## a free-standing (111) film of 5 cation layers cut from monoclinic (P21/c) HfO2, with 1 H2O taken up on each face per 49 Å² cell
r²SCAN+rVV10 results
remark: not checked against measurements; sensitive to the arrangement of H
magnitude of the difference between its faces' vacuum levels: 0.00 eV
change in ionisation energy from the bare film (from the bulk band edge, mean of both faces): -0.24 eV

## unsupported (111) nanosheet comprising 5 cationic layers of m-ZrO₂ (P21/c), 4 O replaced by NH on each surface per 49 Å² cell
LDA on r²SCAN+rVV10 geometries results
remark: not checked against measurements; sensitive to the arrangement of H
magnitude of the difference between its faces' vacuum levels: 0.00 eV